Relaxed structures from a DFT study of interstitial O near the interface of amorphous La2O3 on amorphous SiO2

They can include metastable forms and reference structures, such as a clean host or a free molecule. Learned potentials proposed many of the starting structures, and made any amorphous part.

A periodic cell (La72O249Si70), relaxed in HSE06:
391
Lattice="11 11 0 -11 11 0 0 0 26.0342" pbc="T T T"
Si 1.45 14.917 0.038
O 4.632 16.759 0.032
Si 1.222 3.917 0.092
O 4.533 5.827 0.107
La -5.946 10.408 0.103
La 4.884 10.487 0.147
O -5.253 8.096 0.258
O 5.716 8.148 0.314
O 0.95 8.205 0.338
O 0.962 19.195 0.345
La -9.611 11.854 0.446
La 1.35 11.882 0.426
O -3.545 10.742 0.619
O 7.428 10.917 0.592
O 2.637 3.355 0.744
La -2.357 3.073 0.778
O -1.015 11.468 0.799
La -2.117 14 0.783
O 0.172 14.328 0.834
La -0.786 6.587 0.9
O 10.008 11.43 0.853
O 2.768 14.36 0.861
La -0.649 17.418 0.906
O 0.063 3.297 1.035
O 2.976 10.449 1.114
O -7.852 10.562 1.053
La 2.836 18.032 1.368
La 2.7 7.019 1.461
O 6.159 14.242 1.485
O -5.539 14.332 1.73
O -2.265 5.082 2.127
O -2.236 15.875 2.212
La 7.296 9.077 2.415
O 5.329 10.7 2.437
O -5.511 10.594 2.491
O -1.605 19.008 2.458
O 0.686 6.096 2.639
O -1.393 8.436 2.597
La -3.688 9.001 2.639
O 0.965 17.107 2.576
La -4.595 16.489 2.686
La -4.619 5.308 2.788
O 1.191 11.956 2.779
O -2.498 13.036 2.803
O -9.588 11.868 2.928
O 8.683 13.163 2.907
O 4.029 16.71 2.924
La 3.054 3.75 3.078
O 4.069 5.799 3.118
O -8.103 8.342 3.306
La -0.914 11.094 3.254
La 10.159 11.184 3.324
O 2.56 8.287 3.353
La -7.734 10.558 3.43
La -4.692 12.682 3.399
La 2.531 14.971 3.382
La 3.032 10.631 3.488
La 6.502 12.567 3.458
La -0.769 4.082 3.871
O 6.399 7.583 3.898
O -4.616 7.456 4.061
La 0.294 7.685 4.246
O 7.976 10.436 4.167
La -0.061 18.376 4.257
O -7.018 13.219 4.411
La -1.721 14.922 4.412
O 6.344 14.879 4.389
O -4.226 15.152 4.388
O -2.95 10.125 4.544
O 3.331 13.103 4.57
O 1.475 3.869 4.756
O 0.707 10.117 4.878
O 0.746 14.896 4.909
O -0.557 1.84 4.982
La -7.055 7.137 4.964
La 4.165 7.47 5.046
O -0.946 12.683 4.968
O -0.209 20.572 4.986
O -0.849 5.717 5.476
O -4.393 12.666 5.632
La 1.212 12.707 5.634
O 3.457 15.951 5.573
O -1.615 17.038 5.594
La 1.631 1.696 5.662
O 3.615 9.877 5.843
O 6.391 12.443 5.761
O -8.14 10.596 5.873
La 7.844 8.48 5.97
O 1.658 18.33 5.988
O 1.763 7.472 6.185
La -3.657 8.442 6.182
La 5.115 14.378 6.235
La -5.604 14.559 6.211
La 8.645 12.084 6.342
O 4.045 5.525 6.351
La -2.474 11.862 6.474
La 1.665 5.215 6.821
O 5.757 8.045 6.855
O -5.838 8.135 6.88
La 1.517 16.148 6.906
La 1.535 9.613 6.991
La 1.159 20.43 6.971
O 7.617 10.313 7.478
O -2.16 14.082 7.502
O 1.714 2.821 7.643
O -2.144 3.029 7.615
O -3.691 10.234 7.65
La 5.146 10.432 7.582
La -2.05 5.501 7.699
O -0.406 10.97 7.683
O 1.522 13.732 7.676
O -2.176 7.808 7.82
La -6.236 10.385 7.812
O 10.637 11.36 7.795
O -1.791 19.001 7.803
O -4.72 4.893 7.92
La -2.204 16.704 8.043
O -4.585 15.767 8.089
O -5.954 12.944 8.22
O 5.113 12.908 8.313
O 0.031 5.172 8.539
La 4.97 6.56 8.618
O -8.298 9.781 8.605
O 2.86 10.765 8.58
O -0.052 16.191 8.709
O 2.917 16.558 8.77
O 2.948 5.343 8.98
La -6.115 6.713 9.043
La -0.319 2.569 9.078
La -1.652 9.705 9.143
La -0.441 13.779 9.138
La 9.367 9.894 9.187
La -3.908 13.753 9.194
La 7.06 13.999 9.198
La 3.09 13.089 9.351
La -7.751 13.867 9.399
O 4.929 8.976 9.65
O -5.838 9.076 9.766
O -2.486 4.699 10.043
O -2.098 12.216 9.954
O 8.866 12.373 10.085
O -3.665 17.918 10.119
O -2.302 15.218 10.175
O 0.314 8.696 10.41
La 1.204 5.881 10.462
La 1.411 16.744 10.522
O 0.205 19.956 10.57
O 1.179 3.564 10.692
La 2.627 9.592 10.7
O 1.293 14.376 10.671
O 6.24 6.27 10.842
O -8.393 12.128 10.833
La -8.397 9.705 10.851
O -4.906 6.592 11.156
O 2.748 11.87 11.246
O 3.164 18.224 11.182
O 3.128 7.219 11.349
O 8.413 9.762 11.345
O -2.467 9.761 11.421
La 6.334 8.72 11.464
O -4.469 13.312 11.52
O 6.529 13.652 11.486
O -6.837 14.736 11.539
O 4.049 14.768 11.527
La -4.666 8.864 11.669
La -3.012 5.299 12.08
La -2.849 16.264 12.064
La 8.25 12.035 12.212
La -2.395 12.11 12.16
O 5.817 10.868 12.384
Si -5.577 14.117 12.378
Si 5.334 14.257 12.372
La 2.007 2.467 12.545
O -6.222 10.468 12.46
O -0.31 6.233 12.614
La -0.701 8.7 12.629
La 2.099 13.521 12.632
O -0.335 17.247 12.592
La -0.768 19.778 12.609
La 4.136 5.973 12.849
O -0.023 12.527 12.857
La 4.258 17.16 12.85
O 0.041 1.471 13.041
O 1.559 9.56 12.961
O -9.511 9.677 13.109
O -4.948 15.417 13.094
O -2.238 3.304 13.207
O 1.897 4.929 13.248
O 5.911 15.515 13.196
O 1.906 16.024 13.168
O -2.191 14.306 13.28
O -2.837 18.528 13.278
O -2.791 7.577 13.381
O -6.348 13.042 13.379
O 4.697 13.101 13.387
Si 5.072 11.523 13.63
O 5.664 7.605 13.719
Si -6.307 11.434 13.716
Si 0.533 5.57 13.834
Si 0.549 16.633 13.805
O -5.298 7.756 13.903
O 9.454 10.699 13.95
O -1.262 10.635 14.001
O 3.668 10.834 14.054
Si 2.218 10.146 14.288
Si -0.242 11.828 14.312
Si -0.458 0.788 14.416
Si 7.091 7.684 14.482
Si -9.019 10.214 14.527
O -7.752 11.25 14.457
Si -3.846 7.753 14.603
Si -1.63 3.458 14.678
O -0.364 4.502 14.667
O -4.988 11.261 14.673
Si -1.529 14.464 14.728
O -0.296 15.537 14.663
O 6.163 11.512 14.846
O 0.953 6.791 14.893
O 1.228 11.326 14.893
O 0.945 17.843 14.879
O -10.216 11.076 15.235
O -0.908 13.033 15.237
O -1.135 2.025 15.284
O 2.485 8.9 15.308
O 7.251 9.105 15.268
O 3.519 6.349 15.419
O -8.515 8.926 15.396
O -3.605 9.153 15.42
O 3.494 17.388 15.43
O -2.807 4.076 15.635
O -3.606 17.542 15.623
O -3.609 6.59 15.719
Si 2.215 7.37 15.713
O -2.694 15.044 15.735
Si 2.191 18.39 15.746
Si -4.301 10.504 15.931
Si 6.729 10.465 15.939
O -5.355 15.757 16.192
O 5.595 15.782 16.188
Si -3.798 5.127 16.345
Si -3.746 16.116 16.356
Si 4.24 5.422 16.608
O -3.201 11.469 16.64
Si 4.196 16.445 16.609
O 7.887 11.191 16.805
O 5.475 10.135 16.91
O 3.134 4.303 16.982
O -5.47 10.206 17.007
O 3.064 15.343 16.968
O 2.083 7.376 17.326
O 2.044 18.345 17.362
O 1.011 2.848 17.718
O 4.464 6.437 17.847
O 0.905 13.963 17.762
O -3.424 5.107 17.936
O 4.438 17.435 17.865
Si -2.741 12.172 18.014
O -3.414 16.157 17.966
O -1.062 1.278 18.122
Si 8.334 12.076 18.069
O -1.138 12.383 18.124
O 7.608 13.522 18.147
Si 2.396 3.521 18.189
O -3.478 13.595 18.24
Si 2.346 14.553 18.181
Si 3.312 7.452 18.393
Si 3.287 18.449 18.412
Si -5.823 9.866 18.534
Si 5.194 9.867 18.462
O -7.122 8.925 18.552
O 3.906 8.919 18.578
O 3.356 13.354 18.556
Si -0.227 2.528 18.715
O -7.576 13.375 18.667
O -1.214 3.813 18.804
Si -2.835 3.892 18.825
Si -0.286 13.585 18.798
Si -2.92 14.952 18.938
O -1.3 14.836 19.02
O 6.526 9.172 19.104
O -4.538 9.123 19.228
O 4.843 11.254 19.221
O -6.192 11.222 19.343
O -3.162 11.297 19.286
O 1.95 4.522 19.393
O 7.91 11.354 19.443
O 1.99 15.514 19.441
Si 3.768 12.33 19.732
O 2.8 6.95 19.811
Si -7.256 12.315 19.841
O 2.811 17.951 19.845
Si -3.395 9.926 20.059
Si 7.608 9.913 20.059
O 0.342 2.19 20.2
O 0.368 13.175 20.23
O -1.948 9.221 20.274
O 9.035 9.172 20.286
O -8.601 11.563 20.322
O 2.451 11.558 20.262
O -3.292 4.021 20.369
Si 2.493 5.543 20.518
O -3.481 15.069 20.461
Si 2.513 16.546 20.564
O 4.417 13.234 20.91
O 3.866 4.866 21.035
Si -9.953 12.035 21.093
Si 1.129 12.019 21.084
O -6.648 13.194 21.066
O 3.872 15.884 21.121
O 0.355 8.22 21.225
O 0.079 10.808 21.169
O 0.345 19.225 21.235
O 0.008 21.815 21.177
Si -0.716 9.422 21.334
O 6.822 10.127 21.442
Si -0.747 20.407 21.352
O -4.089 10.282 21.47
O 1.497 5.936 21.742
Si 4.448 14.561 21.823
O 1.489 16.938 21.765
Si -3.483 3.81 21.949
Si -6.683 14.583 21.885
Si -3.644 14.86 22.054
Si 1.364 7.487 22.265
O 2.896 8.076 22.267
O 5.938 14.875 22.296
Si 1.351 18.491 22.273
O 2.879 19.086 22.262
O 1.514 1.612 22.529
O 1.676 12.549 22.516
O 8.058 13.361 22.465
O -5.218 14.874 22.478
O -3.077 13.431 22.603
O -2.791 4.999 22.779
O -1.417 9.441 22.775
O -1.445 20.405 22.797
Si -4.679 10.126 22.929
Si 6.311 10.103 22.936
O -2.961 16.074 22.853
O -6.219 9.672 23.078
O 4.762 9.698 23.133
O 3.316 3.475 23.156
O 3.59 14.299 23.171
Si -7.11 8.365 23.471
Si 3.885 8.376 23.492
O 6.421 11.568 23.603
O -4.669 11.559 23.693
O -6.086 7.183 23.841
O 0.853 7.766 23.767
O 7.171 9.038 23.785
O -3.799 9.061 23.76
Si 2.524 13.185 23.75
Si -8.69 13.306 23.757
O 0.839 18.775 23.774
O 4.907 7.194 23.887
Si -2.218 8.719 23.944
Si 7.596 12.68 23.873
O -1.984 7.144 23.982
Si -3.495 12.672 23.986
Si -2.25 19.73 23.995
O -2.027 18.153 24.1
Si -2.647 5.677 24.24
Si -2.732 16.706 24.326
O -2.229 11.852 24.593
O 8.841 11.916 24.595
O 1.179 3.041 24.69
O 0.969 10.337 24.734
O -7.725 12.481 24.743
O 1.452 14.014 24.657
O -7.938 8.674 24.84
O -10.007 10.338 24.767
O 3.41 12.324 24.789
O 3.048 8.682 24.853
O 7.012 13.766 24.876
O -4.088 5.97 24.953
Si 1.352 8.831 24.955
Si 1.36 19.822 24.963
O -4.053 13.664 25.107
O -4.151 16.97 25.105
O -1.747 4.92 25.295
Si -5.427 6.823 25.307
O -1.804 15.888 25.303
Si 5.508 6.867 25.385
O -1.768 9.304 25.379
O 9.178 9.367 25.408
La -6.235 14.525 25.653
La 4.892 14.484 25.713
Si -2.138 10.819 25.894
Si 8.864 10.897 25.904
O 1.454 16.487 25.897
O 1.257 5.495 26.009

A periodic cell (La72O249Si70, charge -1, net moment 1 μB), relaxed in HSE06:
391
Lattice="11 11 0 -11 11 0 0 0 26.0342" pbc="T T T"
O 4.588 16.732 0.01
Si 1.333 3.876 0.076
La -6.081 10.404 0.114
La 4.883 10.419 0.125
Si 1.361 14.863 0.071
O -5.299 8.079 0.273
O 5.652 8.074 0.254
O 0.984 8.169 0.319
O 0.989 19.143 0.362
La -9.68 11.863 0.481
La 1.31 11.861 0.457
O -3.595 10.776 0.59
O 7.391 10.784 0.588
La -2.31 2.991 0.788
O 2.701 3.348 0.847
O -1.036 11.388 0.834
O 9.957 11.38 0.846
La -2.293 13.972 0.774
O 0.092 14.241 0.85
O 0.092 3.24 0.893
La -0.681 6.464 0.922
O 2.704 14.324 0.87
La -0.675 17.41 0.911
O -7.961 10.534 1.107
O 2.996 10.482 1.127
La 2.814 6.97 1.373
La 2.812 17.914 1.43
O -4.879 14.273 1.54
O 6.125 14.228 1.566
O -2.226 4.962 2.197
O -2.178 15.899 2.2
O -1.473 8.278 2.541
La -3.741 8.948 2.521
La 7.24 8.951 2.463
O -5.595 10.536 2.46
O 5.367 10.541 2.458
O -1.559 19.125 2.514
O 0.908 6.117 2.581
O 0.901 17.071 2.609
La -4.537 5.251 2.839
O -2.381 13.003 2.843
La -4.471 16.294 2.811
O 4.145 5.685 2.891
O -9.731 11.883 2.934
O 1.277 11.941 2.867
O 8.612 13.036 2.851
O 4.096 16.597 2.959
La 2.76 3.795 3.343
O -8.122 8.264 3.348
O 2.811 8.277 3.337
La -0.913 11.019 3.312
La 10.061 11.053 3.314
La -4.644 12.523 3.413
La 2.706 14.678 3.41
La -7.868 10.599 3.475
La 3.054 10.62 3.479
La 6.375 12.452 3.492
O -4.608 7.423 4.044
O 6.422 7.459 4.038
O 4.102 13.074 4.049
O -6.922 13.153 4.027
La -1.336 3.891 4.192
La 0.239 7.599 4.204
La -1.362 14.799 4.233
La 0.079 18.468 4.224
O 7.891 10.255 4.298
O -3.064 10.189 4.39
O -4.005 15.028 4.54
O 7.008 14.983 4.589
O 0.52 9.847 4.828
O 0.287 20.711 4.833
O 1.02 3.625 4.878
La -7.018 7.056 4.948
La 4.047 7.113 4.9
O 0.986 14.517 4.953
O -0.901 1.645 5.066
O -0.93 12.556 5.081
O 3.594 4.884 5.56
O -0.96 5.778 5.597
O 3.572 15.8 5.629
O -1.017 16.716 5.61
O -4.654 12.431 5.716
La 1.214 1.512 5.857
O 6.285 12.315 5.877
O 1.846 7.298 5.958
O -8.067 10.73 5.974
La 1.115 12.371 6.034
O 1.77 18.27 6.007
La -3.693 8.547 6.108
La 7.373 8.582 6.064
O 3.075 10.687 6.127
La -5.642 14.481 6.184
La 5.394 14.505 6.229
La -2.582 11.965 6.522
La 8.517 12.052 6.582
La 1.466 5.119 6.735
O -5.856 8.187 6.844
O 5.232 8.26 6.813
La 1.41 16.06 6.787
La 1.31 20.361 6.975
La 1.453 9.29 7.182
O -2.3 3.147 7.596
La 5.029 10.772 7.617
O -0.426 10.934 7.635
O 10.563 10.979 7.605
O -2.271 14.061 7.581
La -2.178 5.641 7.685
O -3.738 10.294 7.658
O 7.419 10.318 7.688
La -6.219 10.546 7.722
La -2.256 16.58 7.715
O -2.19 18.891 7.734
O 1.409 2.797 7.768
O -2.231 7.92 7.784
O 1.299 13.817 7.81
O -4.655 15.849 7.932
O -4.693 5.035 8.002
O -6.035 13.02 8.259
O 5.082 13.165 8.304
O 2.718 11.157 8.359
O -0.074 5.34 8.559
O -0.132 16.293 8.628
O -8.272 9.889 8.654
O 2.959 5.317 8.827
O 2.879 16.448 8.804
O 2.376 8.142 8.903
La -6.204 6.791 9.028
La 4.579 7.017 8.981
La 9.331 9.726 9.136
La -1.745 9.789 9.169
La -4.039 13.953 9.224
La -0.451 3.026 9.318
La -0.542 13.959 9.319
La 7.019 14.09 9.299
La 3.057 13.704 9.35
La -7.865 13.983 9.388
O -5.883 9.157 9.8
O 4.962 9.327 9.755
O -2.159 12.336 10.006
O 8.903 12.437 10.009
O -2.381 4.597 10.147
O -2.456 15.491 10.123
La 1.241 6.364 10.266
La 1.213 17.087 10.418
O -0.021 8.662 10.534
O 0.087 19.559 10.499
La 2.77 9.775 10.721
O 1.179 3.783 10.755
O 1.167 14.69 10.761
La -8.18 9.855 10.871
O -8.4 12.233 10.914
O 6.131 6.665 11.047
O 2.554 12.163 10.968
O -4.87 6.571 11.097
O 3.21 18.271 11.124
O 3.243 7.344 11.329
O -2.592 9.839 11.433
O 8.436 9.816 11.365
O -4.526 13.38 11.535
O 6.5 13.364 11.545
O -6.86 14.804 11.541
O 4.146 14.755 11.46
La 6.288 8.872 11.64
La -4.68 8.856 11.67
La -2.964 5.393 12.136
La -3.024 16.394 12.075
La 8.51 12.141 12.162
La -2.526 12.155 12.192
O -6.18 10.544 12.441
O 4.79 10.52 12.435
Si -5.632 14.169 12.398
Si 5.359 14.151 12.364
La 1.983 2.65 12.563
O -0.252 6.328 12.62
La 1.986 13.603 12.593
O -0.303 17.287 12.629
La -0.744 19.755 12.618
La -0.752 8.785 12.662
La 4.231 6.086 12.832
La 4.253 17.081 12.755
O 0.001 1.501 12.971
O 1.555 9.719 13.003
O -0.023 12.502 12.979
O -9.469 9.7 13.06
O -4.977 15.439 13.143
O 5.983 15.431 13.123
O -2.204 3.378 13.21
O -2.188 14.405 13.207
O 1.967 16.067 13.226
O 1.98 5.027 13.339
O -2.804 18.599 13.347
O -2.817 7.588 13.373
O -6.393 13.096 13.404
O 4.59 13.085 13.37
Si -6.283 11.489 13.716
Si 4.7 11.478 13.696
Si 0.585 5.654 13.833
Si 0.581 16.642 13.823
O -5.323 7.681 13.876
O 5.7 7.705 13.871
O -1.542 10.737 13.983
O 9.502 10.716 13.955
Si -0.414 0.818 14.388
Si 2.025 10.216 14.446
Si -0.435 11.82 14.399
Si -8.976 10.215 14.492
O -7.687 11.214 14.482
O 3.293 11.241 14.473
O -0.319 4.55 14.635
Si -3.881 7.74 14.592
Si 7.144 7.759 14.576
O -4.93 11.335 14.635
O 6.048 11.332 14.625
O -0.254 15.505 14.642
Si -1.577 3.512 14.679
Si -1.562 14.522 14.676
O 0.933 6.845 14.949
O 0.944 17.834 14.927
O 0.833 11.102 15.15
O -10.152 11.129 15.178
O -1.066 2.07 15.25
O 2.482 8.924 15.333
O -1.075 13.075 15.264
O 3.527 6.402 15.441
O -8.524 8.918 15.372
O -3.668 9.144 15.39
O 7.362 9.167 15.368
O 3.521 17.383 15.426
O -2.748 4.097 15.665
O -3.59 6.592 15.709
Si 2.216 7.399 15.747
O -2.716 15.132 15.665
O -3.561 17.622 15.707
Si 2.216 18.381 15.749
Si -4.306 10.521 15.898
Si 6.696 10.529 15.881
O -5.342 15.812 16.185
O 5.637 15.777 16.189
Si -3.761 5.14 16.366
Si -3.738 16.169 16.362
Si 4.246 5.459 16.605
Si 4.229 16.438 16.598
O -3.192 11.399 16.682
O 7.804 11.426 16.653
O -5.534 10.238 16.913
O 5.488 10.22 16.912
O 3.142 4.331 16.971
O 3.11 15.324 16.96
O 2.093 7.387 17.364
O 2.086 18.35 17.366
O 1.001 2.895 17.724
O 0.985 13.887 17.744
O 4.485 6.447 17.863
O 4.475 17.422 17.859
O -3.387 5.157 17.958
Si -2.705 12.156 18.017
Si 8.306 12.157 17.996
O -3.374 16.167 17.959
O -1.086 1.346 18.078
O -1.097 12.336 18.113
Si 2.406 3.544 18.175
O -3.415 13.601 18.166
O 7.589 13.595 18.181
Si 2.391 14.544 18.18
Si 3.335 7.46 18.412
Si 3.331 18.438 18.414
O -7.078 8.913 18.544
Si -5.805 9.883 18.454
Si 5.209 9.888 18.457
O 3.925 8.934 18.558
O -7.573 13.378 18.616
O 3.427 13.39 18.617
Si -0.225 2.552 18.732
Si -0.233 13.545 18.76
O -1.209 3.836 18.88
Si -2.83 3.943 18.875
O -1.221 14.826 18.916
Si -2.841 14.944 18.879
O -4.469 9.168 19.072
O 6.53 9.163 19.095
O -6.16 11.234 19.27
O 4.861 11.253 19.254
O 7.898 11.336 19.311
O -3.137 11.36 19.343
O 1.986 4.532 19.398
O 1.979 15.536 19.401
O 2.857 6.946 19.838
Si -7.225 12.319 19.782
Si 3.789 12.327 19.775
O 2.86 17.941 19.848
Si -3.384 9.933 20.011
Si 7.629 9.931 20.013
O 0.37 2.168 20.198
O -1.936 9.233 20.233
O 9.065 9.211 20.25
O 0.378 13.164 20.22
O -8.562 11.555 20.268
O 2.455 11.556 20.26
O -3.316 4.056 20.41
O -3.357 15.047 20.407
Si 2.522 5.54 20.538
Si 2.511 16.537 20.551
O -6.597 13.188 20.997
O 4.423 13.191 20.99
O 3.866 4.843 21.091
Si -9.89 12.02 21.082
Si 1.132 12.01 21.087
O 3.845 15.834 21.115
O 0.328 8.201 21.203
O 0.086 10.796 21.176
O 0.341 19.213 21.233
O 0.064 21.806 21.172
Si -0.727 9.417 21.32
Si -0.727 20.417 21.336
O -4.15 10.155 21.406
O 6.878 10.204 21.407
O 1.501 5.938 21.738
O 1.486 16.935 21.748
Si -6.597 14.546 21.867
Si 4.424 14.543 21.87
Si -3.511 3.817 21.99
Si -3.536 14.808 21.991
Si 1.348 7.49 22.247
O 2.862 8.116 22.221
O 5.911 14.885 22.338
Si 1.346 18.483 22.278
O 2.87 19.083 22.26
O -5.112 14.861 22.363
O 1.674 12.544 22.517
O -9.366 12.561 22.515
O -2.987 13.357 22.496
O 8.024 13.362 22.499
O -2.81 4.993 22.821
O -1.442 9.42 22.755
O -2.84 15.995 22.813
O -1.44 20.426 22.771
Si -4.682 10.076 22.894
Si 6.318 10.11 22.885
O 4.765 9.703 23.028
O -6.23 9.665 23.077
O -7.503 14.343 23.191
O 3.554 14.308 23.213
Si 3.879 8.4 23.425
Si -7.121 8.363 23.471
O -4.607 11.527 23.597
O 6.387 11.553 23.604
O 0.849 7.771 23.75
O -3.815 9.001 23.725
O 7.172 9.028 23.72
O -6.108 7.172 23.841
O 4.902 7.215 23.785
Si -8.545 13.2 23.771
Si 2.495 13.174 23.776
O 0.846 18.761 23.783
Si -2.232 8.696 23.936
Si -3.445 12.643 23.894
Si 7.558 12.659 23.899
Si -2.249 19.705 23.941
O -1.972 7.125 23.995
O -2.007 18.13 23.99
Si -2.664 5.678 24.279
Si -2.697 16.682 24.27
O -2.206 11.856 24.6
O 8.792 11.867 24.609
O 1.353 2.983 24.683
O 0.956 10.33 24.75
O 1.398 13.973 24.677
O -7.939 8.69 24.84
O 3.061 8.714 24.8
O -10.041 10.312 24.799
O -7.632 12.345 24.784
O 3.387 12.309 24.803
Si 1.356 8.824 24.944
O -4.032 13.697 24.927
O 6.977 13.722 24.928
O -4.105 5.983 24.98
O -4.139 16.983 24.974
Si 1.358 19.805 24.989
O -1.78 4.907 25.335
Si -5.464 6.811 25.314
Si 5.497 6.822 25.269
O -1.814 15.904 25.322
O -1.813 9.3 25.367
O 9.168 9.303 25.375
La -6.15 14.468 25.747
La 4.858 14.449 25.787
O 1.33 5.449 25.942
O 4.511 5.746 25.943
Si -2.166 10.811 25.896
Si 8.826 10.818 25.9
O 1.369 16.436 25.937
